With r2SCAN on r2SCAN+rVV10 geometries, we obtain for a Cl atom (bonded to Ta; Cl-Ta 2.23 Å) of intact adsorbed TaCl5 on F/Si(100)-(2×1) (1 ML, one F per dimer atom) (adsorption density 0.85 nm⁻²) a Bader effective charge of chlorine in the ground state of -0.42 e.
Calculations on W on Hf's site next to a vacancy of Hf in monoclinic HfO2 [P21/c] (net spin 1 μB at charge -1 and 0 μB at charge -2) with r2SCAN + one-dimensional multiphonon theory with HSE06 coupling (remark: one charge is never the lowest (negative U); the host also self-traps holes; from an extrapolated curve; near or past the s-wave limit, so it only shows fast capture; such values missed their lab check badly, and real capture can be far faster) yield a hole capture cross-section σp at room temperature via direct multiphonon emission, defect charge q = -2 before capture of 1.5e-13 cm².
Calculations on Bi diffusing by the vacancy mechanism in W [Pm-3n] (substitutional on the W site, paired with V_W) with RPBE on r2SCAN geometries (remark: not checked against measurements) yield an energy barrier for migration parallel to [010] of 3.80 eV, an upper limit on the migration energy for diffusion in all three dimensions of 3.91 eV, a highest saddle-point energy for solute jumps, relative to the most stable solute–vacancy pair of 2.60 eV and a solute–vacancy binding energy (positive = attractive) of 1.81 eV.
With harmonic transition-state theory on RPBE//rev-vdW-DF2, we obtain for *BH3 → *BH2 + *H on Mo(321) predosed with boron to 16.2 atoms nm⁻² (1.11 nm² surface supercell) (remark: the barrier may be too high, as the path starts above the reactants' lowest state; the surface itself rearranges; the layer rearranges into a higher form than its reference, and a lower one may exist; the search may have missed a lower arrangement of the layer) a 200 °C forward rate constant, log10(k/s⁻¹) of 6.7, a 300 °C forward rate constant, log10(k/s⁻¹) of 7.8, a 400 °C forward rate constant, log10(k/s⁻¹) of 8.6, a log10 of the reverse rate constant in s⁻¹ at 300 °C, per site at unit coverages of 7.0 and a log10 of the reaction probability per gas-surface collision at 300 °C of 0.0.
Calculations on As on Al's site in α-Al2O3 [R-3c] (net spin 0 μB at charge +2 and 1 μB at charge +1) with HISS (remark: one charge is never the lowest (negative U); this method missed its lab check) yield a (2+/+) thermodynamic transition level above the valence band edge of 4.85 eV and a (2+/+) thermodynamic transition level below the conduction band edge of 4.60 eV.
Calculations on an N(Si)2 dangling-bond defect near the interfaces of Si3N4 with the polar faces of Al0.25Ga0.75N (4.8 Å into the amorphous Si3N4 from interface 2, the N face, (000-1), of Al0.25Ga0.75N against Si3N4, total charge 0, reaction: N-H + H′2 → N-H′ + HH′) with RPBE (remark: one path at one site in one model; more than one step, with one saddle converged; HSE06 and r2SCAN have different tops; not checked against measurements) yield a forward energy barrier of 1.58 eV and an Ea,rev of 1.58 eV.
Calculations on a surface Zn atom (bonded to 4 O; 1.2 Å below the adsorbate-free surface's top heavy atom) beside intact adsorbed iPrOH on hydroxylated (0001) surface of wurtzite ZnO with 5.6 bridging OH groups per nm² (adsorption density 0.92 nm⁻²) with r2SCAN ΔSCF on r2SCAN+rVV10 geometries (remark: the slab has an unscreened polarization field; the slab's own field lowers the top's lines by roughly 0.2 eV against the substrate's; its calibration, in a metal, may not carry over; at best metastable, as a reacted form is lower; a bond of the surface opens) yield a Zn 2p3/2 core ionization energy (relative to the vacuum level of the surface with no adsorbate, calibrated using one experimental peak) of 1024.21 eV.
With RPBE//r2SCAN+rVV10, we obtain for the reaction PH3(g) → PH2* + H* (dissociative adsorption; PH2 goes to the In rest atom and H to the In adatom) at an adatom and the nearest rest atom (bare In and bare In) on clean InN(0001) with a 2×2 In-adatom reconstruction (surface cell area 1.30 nm²) (remark: r2SCAN+rVV10 missed its lab check on barriers; its electronic state is in doubt) an energy of the transition state above the separated reactants of 0.44 eV and an Ea,rev of 1.03 eV.
Calculations on the band of the antisymmetric C-H stretch of CH3 bonded to N (the lower in wavenumber of 2 such; 7 modes per cell) at the reacting site after the step Mg-O-H* + Hf(NMe2)4 → Mg-O-Hf(NMe2)3* + HNMe2 (earlier: MgCp2 binds at O-H and loses Cp as CpH, then H2O replaces the grafted group's Cp with OH, releasing CpH) on Q³ α-cristobalite SiO2(101) surface (4.9 SiOH nm⁻²) (1.6 nm² supercell) with r2SCAN+rVV10 (remark: the product may have lower forms) yield a mean bond length ⟨r⟩ of the stretching bonds of 1.101 Å and a Cartesian harmonic force constant k coupling the two atoms along their bond of 27.5 eV/Å².
Calculations on a random distribution of Sn on the Ru sublattice of Ru [P6_3/mmc] (12.0 for every 100 atomic sites of the perfect crystal) with DFT-PBEsol yield a typical nearest-neighbor distance d(Sn–Sn) of 2.89 Å, a typical shortest Sn–Ru distance for each Sn atom of 2.66 Å and a typical nearest-neighbor distance d(Ru–Ru) of 2.59 Å.
Calculations on thermal ALD, Ni(EtCp)2/(CH3)3CNH2, Ni on Ni(111) (doses: 10 Pa for 2 s then 100 Pa for 10 s, with 5 s purges) with a mean-field microkinetic model on rev-vdW-DF2 (worse than guessing on published processes) (remark: this model missed its lab check; the model has no sink for the precursor's carbon, so any that stays limits growth; no growth of Ni, with solid C favoured; that may be false, as this functional puts deposition too far uphill) yield a net Ni deposition per ALD cycle at 100 °C of 0.00 atoms/nm², a net Ni deposition per ALD cycle at 200 °C of 0.00 atoms/nm², a net Ni deposition per ALD cycle at 300 °C of 0.00 atoms/nm² and a net Ni deposition per ALD cycle at 400 °C of 0.00 atoms/nm².
Calculations on an In atom (with a share of the trapped electrons; neighbours O at 2.08, 2.16, 2.16 and 2.51 Å; nearest metal Ga at 2.71 Å; 1.9 Å from the defect) at an O vacancy (charge 0; the missing O was bonded to 2 In and 2 Ga; nearest metals In at 1.9 Å, Ga at 1.9 Å, Ga at 2.4 Å, In at 2.4 Å and In at 3.6 Å) in non-crystalline In–Ga–Zn oxide with [In]:[Ga]:[Zn] = 2:3:1 with DFT-r2SCAN (remark: such values missed their lab check, which had only other elements; a learned potential made the glass) yield a ¹¹⁵In quadrupole coupling C_Q (eQV_zz/h) of -193 MHz and a quadrupolar asymmetry parameter ηQ of 0.55.